{"formula": "RhCr2", "sg": "Fd-3m, cubic", "case": "gold-for-rhodium substitution (Au_Rh), 1 of 8 replaced", "xc": "rev-vdW-DF2", "electronic density of states near the Fermi level (within about 0.4 eV) [states/eV per atom]": 0.943}
{"formula": "Co3MnB2", "sg": "Fmm2, orthorhombic", "case": "neutral boron-site vacancy (V_B), supercell size: 36 atoms", "xc": "HISS", "electronic density of states near the Fermi level (within about 0.4 eV) [states/eV per atom]": 0.146, "electron spin polarization in an energy window around EF [%]": 13.91, "total spin moment per cell [Bohr magnetons]": 46.98, "maximum site-projected spin moment [Bohr magnetons]": 3.615}
{"formula": "TaTi5Sb2", "sg": "P-4m2, tetragonal", "case": "neutral tantalum-on-titanium antisite defect (Ta_Ti) (site 1 of 2), supercell size: 32 atoms", "xc": "DFT-PBEsol", "electronic density of states near the Fermi level (within about 0.4 eV) [states/eV per atom]": 1.334}
{"formula": "SnAl5Sr3Ba2", "sg": "P-6m2, hexagonal", "case": "gallium-for-aluminum substitution (Ga_Al) (3-fold site), 1 of 20 replaced", "xc": "DFT-HSE06", "remark": "doubtful", "electronic density of states near the Fermi level (within about 0.4 eV) [states/eV per atom]": 0.264}
{"formula": "HfSc2Mg", "sg": "R-3m, rhombohedral", "case": "neutral scandium-on-hafnium antisite defect (Sc_Hf), supercell size: 36 atoms", "xc": "r2SCAN+rVV10", "electronic density of states near the Fermi level (within about 0.4 eV) [states/eV per atom]": 1.119}
{"formula": "Ti8C5", "sg": "R-3m", "case": "Ta substituting for Ti (3-fold site), 1 in 16", "xc": "MS-B86bl", "electronic density of states near the Fermi level (within about 0.4 eV) [states/eV per atom]": 0.436}
{"formula": "IrPt2S6", "sg": "C2/m", "case": "neutral Pt vacancy, 27-atom cell", "xc": "HISS", "electronic density of states near the Fermi level (within about 0.4 eV) [states/eV per atom]": 0.237}
{"formula": "Cu4TeSe5", "sg": "Pmmn", "case": "Bi substituting for Se (next to 4 Cu), 1 in 20", "xc": "vdW-DF3-opt2", "electronic density of states near the Fermi level (within about 0.4 eV) [states/eV per atom]": 0.552}
{"formula": "CsCl-type cobalt monosilicide", "sg": "Pm-3m, cubic", "case": "niobium-for-cobalt substitution (Nb_Co), with 6.25% niobium", "xc": "DFT-PBEsol", "electronic density of states near the Fermi level (within about 0.4 eV) [states/eV per atom]": 0.617, "electron spin polarization in an energy window around EF [%]": -24.03}
{"formula": "RhCoNi4Al6", "sg": "Pmm2", "case": "neutral Ni vacancy (site 2 of 4), 24-atom cell", "xc": "DFT-r2SCAN", "electronic density of states near the Fermi level (within about 0.4 eV) [states/eV per atom]": 0.349, "electron spin polarization in an energy window around EF [%]": -0.05, "total spin moment per cell [Bohr magnetons]": 2.879, "maximum site-projected spin moment [Bohr magnetons]": 1.096}
{"formula": "In5As2Sb3", "sg": "C2/m, monoclinic", "xc": "DFT-r2SCAN", "electronic density of states near the Fermi level (within about 0.4 eV) [states/eV per atom]": 0.502}
{"formula": "Cr2WMoC4", "sg": "Pmm2", "case": "neutral Cr vacancy (site 1 of 2), 32-atom cell", "xc": "DFT-HSE06", "electronic density of states near the Fermi level (within about 0.4 eV) [states/eV per atom]": 0.226}
{"formula": "Sc2Ir3Ga", "sg": "P-3m1", "xc": "optB88-vdW", "electronic density of states near the Fermi level (within about 0.4 eV) [states/eV per atom]": 0.230}
{"formula": "AlB2-type manganese diboride", "case": "tin-for-manganese substitution (Sn_Mn), 1 of 8 replaced", "xc": "DFT-r2SCAN", "electronic density of states near the Fermi level (within about 0.4 eV) [states/eV per atom]": 0.242, "electron spin polarization in an energy window around EF [%]": -16.86, "total spin moment per cell [Bohr magnetons]": 2.16, "maximum site-projected spin moment [Bohr magnetons]": 3.619}
{"formula": "VTiHf2O8", "sg": "Pmmm, orthorhombic", "case": "tantalum-for-hafnium substitution (Ta_Hf) (site 1 of 2), 1 of 6 replaced", "xc": "DFT (LDA)", "electronic density of states near the Fermi level (within about 0.4 eV) [states/eV per atom]": 0.338, "electron spin polarization in an energy window around EF [%]": 77.45, "total spin moment per cell [Bohr magnetons]": 3.97, "maximum site-projected spin moment [Bohr magnetons]": 1.265}
{"formula": "AgAl5", "sg": "P4/mmm", "case": "neutral Al vacancy (site 3 of 3), 24-atom cell", "xc": "OFR2", "electronic density of states near the Fermi level (within about 0.4 eV) [states/eV per atom]": 0.392}
{"formula": "NiMoSrP2", "sg": "I-4m2, tetragonal", "xc": "HSEsol", "electronic density of states near the Fermi level (within about 0.4 eV) [states/eV per atom]": 0.355}
{"formula": "Ga2Pt2FeMnTi2", "sg": "P-4m2, tetragonal", "case": "vanadium-for-manganese substitution, 1 of 4 replaced", "xc": "DFT-r2SCAN", "remark": "doubtful", "electronic density of states near the Fermi level (within about 0.4 eV) [states/eV per atom]": 0.621, "electron spin polarization in an energy window around EF [%]": -24.30, "total spin moment per cell [Bohr magnetons]": 20.03, "maximum site-projected spin moment [Bohr magnetons]": 3.722}
{"formula": "SnIn2Au4Sb", "sg": "I4/mmm, tetragonal", "case": "lead-for-tin substitution (Pb_Sn), 1 of 4 replaced", "xc": "SOGGA", "electronic density of states near the Fermi level (within about 0.4 eV) [states/eV per atom]": 0.408}
{"formula": "Ca6ZnAl", "sg": "C2/m", "case": "neutral Al vacancy, 32-atom cell", "xc": "DFT-PBEsol", "electronic density of states near the Fermi level (within about 0.4 eV) [states/eV per atom]": 0.951}
{"formula": "Sr2Ni3Pd3Sn", "sg": "P1", "xc": "DFT-HSE06", "electronic density of states near the Fermi level (within about 0.4 eV) [states/eV per atom]": 0.304, "alloy formation enthalpy from the C2/m parent compounds Sr2Pd6Sn and Sr2Ni6Sn [meV/atom]": 9.310}
{"formula": "Al4Co3", "sg": "C2/m, monoclinic", "xc": "DFT (LDA)", "electronic density of states near the Fermi level (within about 0.4 eV) [states/eV per atom]": 0.717}
{"formula": "Pt2CoSi3", "sg": "P21/m, monoclinic", "xc": "rSCAN", "electronic density of states near the Fermi level (within about 0.4 eV) [states/eV per atom]": 0.250}
{"formula": "Zn6AgAu8", "sg": "R-3, rhombohedral", "xc": "DFT-PBEsol", "electronic density of states near the Fermi level (within about 0.4 eV) [states/eV per atom]": 0.284, "polycrystalline shear modulus in the Voigt-Reuss-Hill approximation [GPa]": 27.42, "modulus of elasticity (Hill average) [GPa]": 76.11, "stiffness matrix element C11 [GPa]": 143.9, "stiffness matrix element C12 [GPa]": 84.56, "stiffness matrix element C13 [GPa]": 94.06}
{"formula": "InY5Se4", "sg": "I4/m, tetragonal", "case": "neutral indium-on-yttrium antisite defect (In_Y) (next to 2 In and 4 Se), supercell size: 30 atoms", "xc": "r2SCAN+SOC", "electronic density of states near the Fermi level (within about 0.4 eV) [states/eV per atom]": 0.345}
{"formula": "Pd6Y2P3", "sg": "P31m, trigonal", "case": "arsenic-for-phosphorus substitution (As_P), 1 of 9 replaced", "xc": "r2SCAN+D3(BJ)-ATM", "electronic density of states near the Fermi level (within about 0.4 eV) [states/eV per atom]": 0.407}
{"formula": "WHfSi", "sg": "Pnma, orthorhombic", "xc": "MS-PBEl", "electronic density of states near the Fermi level (within about 0.4 eV) [states/eV per atom]": 0.390}
{"formula": "GaAuHf4N2", "sg": "P-6m2, hexagonal", "xc": "DFT-r2SCAN", "electronic density of states near the Fermi level (within about 0.4 eV) [states/eV per atom]": 0.338}
{"formula": "SrPdZnGe2", "sg": "I-4m2", "case": "Pt substituting for Pd, 1 in 5", "xc": "DFT-r2SCAN", "electronic density of states near the Fermi level (within about 0.4 eV) [states/eV per atom]": 0.318}
{"formula": "Ta3Nb2Au", "sg": "P4/mmm", "case": "neutral Ta vacancy (next to 4 Au, 4 Nb and 6 Ta), 24-atom cell", "xc": "DFT-r2SCAN", "electronic density of states near the Fermi level (within about 0.4 eV) [states/eV per atom]": 0.942}
{"formula": "Ti15Te10Br2", "sg": "Cm", "case": "close pair", "xc": "optPBE-vdW", "electronic density of states near the Fermi level (within about 0.4 eV) [states/eV per atom]": 0.836}
{"formula": "LaPtAs", "sg": "P63/mmc", "case": "neutral Pt-on-As antisite, 36-atom cell", "xc": "r2SCAN+rVV10", "electronic density of states near the Fermi level (within about 0.4 eV) [states/eV per atom]": 0.275}